First-principles data

When Al₂Cl₂IBr₃ [P1, No. 1] is calculated with rVV10, the incompressibility is 20 GPa.
We ran DFT-HSE06 on InZrMg₂ [P4/mmm, No. 123] and found that its incompressibility is 55 GPa.
We ran DFT-HSE06 on La5YIn2N2 [I4/mmm] and found that its incompressibility is 74 GPa.
We ran DFT-PBEsol on CuRuMo₂ [Cmmm, No. 65] and found that its incompressibility is 268 GPa.
When GaTa₄C₂P [P6̄m2, No. 187] is calculated with MACE-MPA-0 (machine-learned potential), the incompressibility is 226 GPa.
When Mo₃Si₄Ge₂ [C2, No. 5] is calculated with MACE-MPA-0 (machine-learned potential), the incompressibility is 221 GPa.
We ran DFT-PBEsol on NbAlSr₂O₆ [I4/m, No. 87] and found that its incompressibility is 179 GPa.
When AuZrGe₂ [P4/mmm, No. 123] is calculated with PET-OMAD-S (machine-learned potential), the incompressibility is 120 GPa.
We ran MACE-MPA-0 (machine-learned potential) on Rb2FeBr4 [I4/mmm] (remark: not the ground state) and found that its incompressibility is 16 GPa.
We ran PET-OMat-S (machine-learned potential) on AgK₃C₄N₄ [R3c, No. 161] and found that its incompressibility is 17 GPa.
We ran DFT-PBEsol on Cu₂PtNiSr₄P₄ [Imm2, No. 44] and found that its incompressibility is 83 GPa.
When Na₅NCl₂ [R3̄m, No. 166] is calculated with DFT-PBEsol, the incompressibility is 24 GPa.